Calculated properties

| Compound | Symmetry | System | Method | Remark | Result |
|---|---|---|---|---|---|
| Ti2MnFePt2Ga2 | No. 115 | copper substitutional on manganese (Cu_{Mn}), 1 of 4 replaced | r2SCAN meta-GGA | - | largest spin moment on one atom 3.693 μB |
| ZrSn4S10 | - | sheet | r2SCAN meta-GGA | - | ionization energy 7.0 eV |
| MgY3Sc3Se8 | No. 166 | neutral vacant yttrium site (Va_{Y}), 30-atom simulation cell | r2SCAN meta-GGA | - | mean outward shift of the defect site's first shell of neighbours 0.004 Å; largest shift of a host atom 0.081 Å |
| RhPt2Cu8 | No. 12 | - | MACE-MPA-0 (machine-learned potential) | - | shear modulus (Hill average) 52.19 GPa; Young's modulus (Hill average) 140.9 GPa; Poisson's ratio (Hill average) 0.350; longitudinal speed of sound in a polycrystal 4.403 km/s; transverse speed of sound in a polycrystal 2.115 km/s; elastic Debye temperature 301.4 K |
| Nb7Ir6 | No. 166 | - | MS-B86bl | - | density of states within about 0.4 eV of the Fermi level 0.834 states/eV per atom |
| Fe6Al2B | No. 189 | - | DFT (PBEsol) | - | formation energy -0.2 eV/atom |
| Fr3Bi | - | film, in (110) orientation,, ca. 10 Å thick, outermost francium exchanged for lithium | HSE06 hybrid DFT | - | work function 3.1 eV |
| HfNb4MoN6 | No. 146 | - | vdW-DF2 | doubtful: it includes the strain energy of another functional's geometry | formation energy -1.0 eV/atom |
| ordered ScTiNi4Al1.5Ga0.5 | No. 8 | - | r2SCAN meta-GGA | - | density of states within about 0.4 eV of the Fermi level 0.683 states/eV per atom; energy of mixing from ScTiNi4Al2 and ScTiNi4Ga2 in the P-6m2 structure -0.416 meV/atom |
| La2O | No. 123 | - | r2SCAN meta-GGA | - | density of states within about 0.4 eV of the Fermi level 0.872 states/eV per atom |
| L12 YPd3 | Pm-3m | (111) surface, 11.7 Å film | r2SCAN meta-GGA | - | work function 4.1 eV |
| NiAuZn3 | P21/m | - | HISS+SOC | - | calculated band gap 0.0 eV |
| Ga4N2AsSb | No. 115 | neutral antisite gallium on the arsenic sublattice (Ga_{As}), 32-atom simulation cell | rMS-RPBEl | doubtful | density of states within about 0.4 eV of the Fermi level 0.227 states/eV per atom |
| ordered FrZn0.5Cd0.5Sb0.5As0.5 | No. 8 | - | LC-ωPBE | - | volume 35 Å³/atom |
| KLiZnTe2 | No. 12 | - | SevenNet-0 (machine-learned potential) | without LO-TO splitting | highest zone-center phonon frequency 273 cm-1 |
| Hf2SnSSe5 | P3m1 | Al substituting for Sn, 1 in 4 | HSE06+D3(BJ) | - | calculated gap between filled and empty levels 0.000 eV; largest spin moment on one atom 0.128 μB |
| CaTiF5 | No. 15 | sulfur substitutional on fluorine (S_{F}) (site 1 of 3), 1 of 20 replaced | r2SCAN meta-GGA | - | net spin moment of the cell 3 μB; largest spin moment on one atom 0.750 μB |
| PtGaSi | F-43m | neutral Si-on-Ga antisite, 48-atom cell, from the pure elements | HSE06 hybrid DFT | doubtful: it includes the strain energy of another functional's geometry | formation energy 0.0 eV |
| CoIr3Pt4Si4 | No. 121 | - | DFT (PBEsol) | - | volume 14 Å³/atom |
| La2Zn2AsSbO2 | P4mm | - | r2SCAN meta-GGA | - | lattice constant a 4.158 Å; lattice constant c 9.363 Å |
| ordered Ba0.5Sr0.5Zn | No. 123 | neutral interstitial oxygen (O_{i}), 32-atom simulation cell | r2SCAN meta-GGA | - | density of states within about 0.4 eV of the Fermi level 0.733 states/eV per atom |
| MgZrGa2 | No. 123 | neutral vacant gallium site (Va_{Ga}), vs. pure elements, 32 atoms/cell | MS0 | doubtful: it includes the strain energy of another functional's geometry | formation energy 1.7 eV |
| ordered In1.5Ga1.5Se4 | No. 166 | sulfur substitutional on selenium (S_{Se}) (next to 2 Ga and 2 In), 1 of 16 replaced | DFT (PBEsol) | - | substitution energy -0.1 eV |
| Hf2Zr2NbS10 | P3m1 | P substituting for S (site 4 of 10), 1 in 30 | r2SCAN meta-GGA | doubtful: it includes the strain energy of another functional's geometry | substitution energy 2.9 eV |